Q: What does r2SCAN give for WGeSi (Cm, No. 8) (uniaxial [010] strain of +1%)?
A: The unit-cell edge length a is 12.21 Å, the b is 4.670 Å, the c lattice constant is 4.606 Å, the density ρ is 10.98 g cm⁻³, the mean nearest-neighbour distance is 2.616 Å and the shortest W–X distance (X in the first shell) is 2.613 Å.

Q: What does PBEsol give for SbIn3O6 (R3)?
A: The unit-cell edge length a is 5.628 Å, the c lattice constant is 14.57 Å, the density ρ is 7.008 g cm⁻³ and the mean nearest-neighbour distance is 2.157 Å.

Task: estimate the r2SCAN result for HgZn7SeTe7 (Pm, No. 6).
Answer: unit-cell edge length a 7.478 Å, b 4.314 Å, c lattice constant 14.20 Å, density ρ 5.910 g cm⁻³, mean nearest-neighbour distance 2.618 Å and lattice angle β of the conventional cell 90.04 deg

Q: What does PBEsol give for La2V2O9 (C2/m, No. 12) (at 2.5 GPa)?
A: The unit-cell edge length a is 14.84 Å, the b is 3.697 Å, the c lattice constant is 6.350 Å, the density ρ is 5.214 g cm⁻³, the mean nearest-neighbour distance is 1.906 Å and the shortest La–X distance (X in the first shell) is 2.259 Å.

Task: estimate the PBE result for CdGeNBi (P3m1, No. 156) (at 2 GPa).
Answer: unit-cell edge length a 3.977 Å, c lattice constant 6.816 Å, density ρ 7.258 g cm⁻³, mean nearest-neighbour distance 2.192 Å and average Bi-site bond length (4 nearest neighbors) 2.800 Å

Q: What does PBEsol give for InGa2Al3P6 (Cm, No. 8) (uniaxial [001] strain of +1.6%)?
A: The unit-cell edge length a is 12.94 Å, the b is 3.885 Å, the c lattice constant is 11.23 Å, the density ρ is 3.401 g cm⁻³, the mean nearest-neighbour distance is 2.375 Å and the shortest P–X distance (X in the first shell) is 2.345 Å.

Q: What does PBE give for Ge7Si (P3m1) (+1% biaxial strain in the (0001) plane)?
A: The unit-cell edge length a is 4.084 Å, the c lattice constant is 13.21 Å, the density ρ is 4.669 g cm⁻³, the mean nearest-neighbour distance is 2.477 Å, the shortest Ge–X distance (X in the first shell) is 2.427 Å and the maximum first-shell Ge–neighbour separation r_max is 2.518 Å.

Q: What does PBE give for Ca2Cr15Ga2 (R-3m, No. 166)?
A: The unit-cell edge length a is 8.552 Å and the c lattice constant is 12.42 Å.

Task: estimate the PBE result for Ga2Al3P4As (R3m, No. 160).
Answer: unit-cell edge length a 3.926 Å, c lattice constant 48.08 Å, density ρ 3.254 g cm⁻³ and mean nearest-neighbour distance 2.393 Å

Task: estimate the PBE+U result for Cu6MnO8 (Fm-3m, No. 225).
Answer: unit-cell edge length a 9.179 Å

Q: What does PBE give for Mn3Ni9Ga4 (P4/mmm, No. 123)?
A: The unit-cell edge length a is 5.384 Å and the c lattice constant is 6.617 Å.

Q: What does PBEsol give for NbPF (Cmmm, No. 65) (uniaxial [010] strain of -2.4%)?
A: The unit-cell edge length a is 7.682 Å, the b is 8.992 Å, the c lattice constant is 2.731 Å, the density ρ is 5.031 g cm⁻³, the mean nearest-neighbour distance is 2.256 Å and the shortest Nb–X distance (X in the first shell) is 2.162 Å.

Task: estimate the PBEsol result for Ta4Nb4SiCN4 (C222, No. 21) (-4.5% biaxial strain parallel to (001)).
Answer: unit-cell edge length a 6.023 Å, b 8.455 Å, c lattice constant 6.665 Å, density ρ 11.66 g cm⁻³, mean nearest-neighbour distance 2.083 Å and shortest C–X distance (X in the first shell) 2.096 Å

Q: What does PBEsol give for Ba2Bi2O2Se3 (C2/m, No. 12)?
A: The unit-cell edge length a is 13.93 Å, the b is 4.169 Å, the c lattice constant is 9.761 Å, the density ρ is 6.790 g cm⁻³, the mean nearest-neighbour distance is 2.488 Å and the lattice angle β of the conventional cell is 123.9 deg.

Q: What does PBE give for Al3P2As (Pmm2, No. 25)?
A: The unit-cell edge length a is 3.945 Å, the b is 11.84 Å, the c lattice constant is 5.575 Å, the density ρ is 2.777 g cm⁻³, the mean nearest-neighbour distance is 2.401 Å and the shortest P–X distance (X in the first shell) is 2.380 Å.

Q: What does PBE give for Ga5As3Sb2 (R3m, No. 160) (+1% biaxial strain parallel to (0001))?
A: The unit-cell edge length a is 4.246 Å, the c lattice constant is 51.22 Å, the density ρ is 5.089 g cm⁻³, the mean nearest-neighbour distance is 2.535 Å, the shortest As–X distance (X in the first shell) is 2.485 Å and the maximum first-shell As–neighbour separation r_max is 2.569 Å.